Calculated properties

With PBEsol on r2SCAN+rVV10 geometries, we obtain for perovskite-phase SrTiO3 (coherently strained (111) film, biaxial ε∥ = -0.5%, P-1 symmetry, referred to pseudocubic axes with c ≥ b ≥ a) (remark: not checked against measurements; its symmetry isn't settled) a mean Sr Born charge Z* parallel to a of 2.53 e, an avg. Sr Born effective charge (BEC, bb component) of 2.54 e, a mean strontium Born dynamical charge along c of 2.56 e, a mean Ti Born charge Z* parallel to a of 7.28 e, an avg. Ti Born effective charge (BEC, bb component) of 7.29 e and a mean titanium Born dynamical charge along c of 7.30 e.
Calculations on an Al atom (in C4H10Al; bonded to 2 C, and to 2 O of the surface) of reacted AlEt3 (split into C4H10Al (on O) and C2H5 (on Ga)) on bare amorphous InGaZnO4 (coverage 0.86 per nm²) with HSE06 ΔSCF on r2SCAN+rVV10 geometries (remark: its lab check passed, but had no case like this; one small patch, and a learned potential made the glass; its calibration, in a metal, may not carry over; other products may be lower) yield an Al 2p3/2 binding energy (referenced to the vacuum level of the adsorbate-free surface, calibrated to one measured line) of 78.12 eV.